With DFT (r2SCAN), we obtain for a freestanding 0.68-nm-thick (11-20)-oriented thin film of Ru [P6_3/mmc] (thickness: 5 atomic layers, top-side adsorbate: ordered H at 5 atoms/nm², temperature: 300 K, transport direction: [1-100]) (remark: not checked against measurements; magnetic here, unlike the bulk, perhaps spuriously; functionals differ widely on its moments) a width-normalised ballistic conductance for a chemical potential shift of -0.2 eV of 6.09 G₀/nm, a width-normalised ballistic conductance for a chemical potential shift of -0.1 eV of 5.87 G₀/nm, a width-normalised ballistic conductance for a chemical potential shift of +0.1 eV of 4.75 G₀/nm and a width-normalised ballistic conductance for a chemical potential shift of +0.2 eV of 4.01 G₀/nm.
Calculations on a single Ti adatom on a free-standing 2H WSe2 monolayer with 2% in-plane biaxial compression with hybrid DFT (HSE06) (remark: the same atoms are lower as another defect; such sites, shapes and spins missed their lab check) yield a total magnetic moment (spin only) in charge state +2 of 2 Bohr magnetons, a dNN(Ti–Se), q = +2 of 2.53 Å, a perpendicular height of the Ti atom above the sheet's outermost atomic plane for q = +2 of 1.61 Å, a QB(Ti) at q = +2 of 1.35 e, a total magnetic moment (spin only) in charge state +1 of 3 Bohr magnetons and a dNN(Ti–Se), q = +1 of 2.62 Å.